Calculated properties

Calculations on Ba2BiCl [R-3m, rhombohedral] with r2SCAN+rVV10 yield a total magnetic moment per atom of 0.0 Bohr magnetons per atom.

With r2SCAN+rVV10, we obtain for AgGa2S3I [Cm, monoclinic] a total magnetic moment per atom of 0.0 Bohr magnetons per atom.